Computed values

reaction Ru(CH3)Cp(CO)2* → Ru(CH2)Cp(CO)2* + H* on Ru(0001)
functional: harmonic transition-state theory on rev-vdW-DF2
remark: this method missed its lab check on barriers; it probably has a faster way to split
log10 of the forward rate coefficient in s⁻¹ at 200 °C: 10.5
log10 of the forward rate coefficient in s⁻¹ at 300 °C: 10.9
log10 of the forward rate coefficient in s⁻¹ at 400 °C: 11.1
log10 of the reverse reaction rate per site in s⁻¹ at unit coverages and 300 °C: 4.1
log10 of the reactive sticking coefficient at 300 °C: 0.0

dissociation of adsorbed Al(N(CH3)2)2Cl into adsorbed Al(N(CH3)2)Cl and N(CH3)2 on Al/Co-terminated CoAl(110)
functional: harmonic transition-state theory on optB88-vdW//rev-vdW-DF2
remark: the same calculation in rev-vdW-DF2 missed its lab check on barriers; the barrier may be far too high, as the path may not begin at the reactant's lowest pose
log10 of the forward rate coefficient in s⁻¹ at 200 °C: 5.1
log10 of the forward rate coefficient in s⁻¹ at 300 °C: 6.3
log10 of the forward rate coefficient in s⁻¹ at 400 °C: 7.2
log10 of the reverse reaction rate per site in s⁻¹ at unit coverages and 300 °C: 7.0
log10 of the reactive sticking coefficient at 300 °C: 0.0

the reaction Ti(NH)F2* → Ti(HF)NF* on N/Ti-terminated TiN(100)
functional: harmonic transition-state theory on optB88-vdW//rev-vdW-DF2
remark: the same calculation in rev-vdW-DF2 missed its lab check on barriers
log10 of the forward rate coefficient in s⁻¹ at 200 °C: -17.5
log10 of the forward rate coefficient in s⁻¹ at 300 °C: -12.1
log10 of the forward rate coefficient in s⁻¹ at 400 °C: -8.3
300 °C reverse rate constant, log10(k/s⁻¹): 11.2

CH3C(CH)CH* → CH3CCH* + CH* on Mo(321)
functional: harmonic transition-state theory on RPBE//rev-vdW-DF2
log10 of the forward rate coefficient in s⁻¹ at 200 °C: 4.7
log10 of the forward rate coefficient in s⁻¹ at 300 °C: 6.1
log10 of the forward rate coefficient in s⁻¹ at 400 °C: 7.2
log10 of the reverse reaction rate per site in s⁻¹ at unit coverages and 300 °C: 1.6

CHOH* dissociation to CH* + OH* on Mo5Si3(110)-Si
functional: harmonic transition-state theory on rev-vdW-DF2
remark: this method missed its lab check on barriers
log10 of the forward rate coefficient in s⁻¹ at 200 °C: 12.8
log10 of the forward rate coefficient in s⁻¹ at 300 °C: 12.8
log10 of the forward rate coefficient in s⁻¹ at 400 °C: 12.9
log10 of the reverse reaction rate per site in s⁻¹ at unit coverages and 300 °C: -0.4

surface reaction NHNH_ads → NHN_ads + H_ads on single-crystal Rh(211)
functional: harmonic transition-state theory on r2SCAN+rVV10//rev-vdW-DF2
remark: the same calculation in rev-vdW-DF2 missed its lab check on barriers; the slab's lower magnetic state isn't used
log10 of the forward rate coefficient in s⁻¹ at 200 °C: 3.9
log10 of the forward rate coefficient in s⁻¹ at 300 °C: 5.6
log10 of the forward rate coefficient in s⁻¹ at 400 °C: 6.9
log10 of the reverse reaction rate per site in s⁻¹ at unit coverages and 300 °C: 1.2
log10 of the reactive sticking coefficient at 300 °C: 0.0

surface reaction SiF2_ads → SiF_ads + F_ads on single-crystal Ir(111)
functional: harmonic transition-state theory on rev-vdW-DF2
remark: this method missed its lab check on barriers
log10 of the forward rate coefficient in s⁻¹ at 200 °C: -0.9
log10 of the forward rate coefficient in s⁻¹ at 300 °C: 1.5
log10 of the forward rate coefficient in s⁻¹ at 400 °C: 3.1
log10 of the reverse reaction rate per site in s⁻¹ at unit coverages and 300 °C: 11.8
log10 of the reactive sticking coefficient at 300 °C: 0.0

reaction MoH2Cp2* → MoHCp2* + H* on Si-terminated tetragonal MoSi2(112) precovered with 15.7 Si per nm², in-plane cell area 1.65 nm²
functional: harmonic transition-state theory on r2SCAN+rVV10//rev-vdW-DF2
remark: the same calculation in rev-vdW-DF2 missed its lab check on clean surfaces' barriers; the surface itself rearranges; the layer rearranges into a lower form than its reference; an adsorbed state may be short-lived; the barrier may be far too high, as the path may not begin at the reactant's lowest pose; the search may have missed a lower arrangement of the layer; the layer is metastable; may be too fast, as any rise to the separated fragments isn't counted
log10 of the forward rate coefficient in s⁻¹ at 200 °C: 0.0
log10 of the forward rate coefficient in s⁻¹ at 300 °C: 2.2
log10 of the forward rate coefficient in s⁻¹ at 400 °C: 3.8